First-principles data

Be12W (I4/mmm), neutral Be vacancy (10-fold site), 52-atom cell by DFT (PBEsol) => density of states within about 0.4 eV of the Fermi level 0.157 states/eV per atom
Ruddlesden–Popper Sr3V2O7 (No. 139), point defect Br(O) (site 2 of 3), 1 in 28 by DFT (PBEsol) (remark: doubtful: two programs disagree under PBEsol) => largest spin moment on one atom 0.373 μB
rhombohedral Cd3Sn3WO12 (No. 146), neutral point defect V(Sn), 38-atom cell by BEEF-vdW => calculated widest gap near the Fermi level 1.147 eV, calculated gap between filled and empty levels 0.128 eV
cubic Sc2Ni2O7 (No. 227), point defect Co(Ni), 1 in 8 by r2SCAN+rVV10 => net spin moment of the cell 1 μB, largest spin moment on one atom 0.894 μB